Simulation summary

| Crystal | Space group | Case | Theory | Remark | Result |
|---|---|---|---|---|---|
| AlFI3* ⟶ AlFI2* + I* at the Al-terminated (110) facet of γ-phase TiAl | - | - | harmonic transition-state theory on r²SCAN+rVV10//rev-vdW-DF2 | the same calculation in rev-vdW-DF2 missed its lab check on barriers; the slab's lower magnetic state isn't used | log10 k_fwd (s⁻¹) at 200 °C 7.1; log10 k_fwd (s⁻¹) at 300 °C 8.0; log10 k_fwd (s⁻¹) at 400 °C 8.7; log10 of the reverse reaction rate per site in s⁻¹ at unit coverages and 300 °C 1.7 |
| amorphous Ga-Zn oxide (Ga:Zn = 5:1) | - | O atom (bonded to 3 Ga at 1.86 to 1.90 Å) (the 3rd highest in coupling of 3 such), defect-free, quenched sample 2 | HSE06 on r²SCAN geometries | such values missed their lab check; a learned potential made the glass | ¹⁷O quadrupolar coupling constant C_Q 4.77 MHz |
| 4H-SiC | P63mc | Au on Si's site, on the hexagonal site of Si, net spin 2 μB at charge +1 and 3 μB at charge 0 | HSE06 | such values missed their lab check | relaxation energy in charge state +1, from the equilibrium geometry of charge state 0 0.22 eV; SHR in charge state +1, from the geometry of charge state 0 3.3; effective harmonic phonon energy of the q = +1 potential energy curve in the +1/0 configuration coordinate diagram 53 meV; relaxation energy in charge state 0, from the equilibrium geometry of charge state +1 0.24 eV; SHR in charge state 0, from the geometry of charge state +1 3.4; effective harmonic phonon energy of the q = 0 potential energy curve in the +1/0 configuration coordinate diagram 57 meV |
| orthorhombic Pca2_1 Hf0.5Zr0.5O2 with Al and Ga on 6.25% and 6.25% of the cation sites and compensating V_O on 3.12% of the O sites | - | cell and ions relaxed to zero stress, single Hf14Zr14Al2Ga2O62 SQS cell | HSE06 | the polar phase is strongly distorted | mean static k value at fixed strain 23.9; static dielectric tensor component ε11 at fixed strain, with 1 along the long axis a 19.5; static dielectric constant along b at fixed strain 25.2; εc at fixed strain (static, polar axis) 27.1 |